TiGe2O6 in C2; PBE0 (remark: doubtful: it includes the strain energy of another functional's geometry); formation energy referenced to the P3121 phases of GeO2 and TiO2 -2.955 meV/atom